Calculated properties

According to r2SCAN meta-GGA, tetragonal Ru2Al3 (I4/mmm) (Os2Al3-type structure, in shear on (110) along [1-10], other stresses relaxed) has a d_min(Al–Al) at peak stress (neighbor pairs of the unstrained lattice) of 2.68 Å, a d_max(Al–Al) at peak stress over the neighbour pairs of the undeformed lattice of 3.41 Å, a smallest ruthenium–aluminum separation at maximum stress between atoms that were neighbours at zero strain of 2.52 Å, a maximum Ru–Al bond length at peak stress (bonds as defined in the unstrained crystal) of 2.79 Å, a d_min(Ru–Ru) at peak stress (neighbor pairs of the unstrained lattice) of 2.99 Å and a d_max(Ru–Ru) at peak stress over the neighbour pairs of the undeformed lattice of 2.99 Å.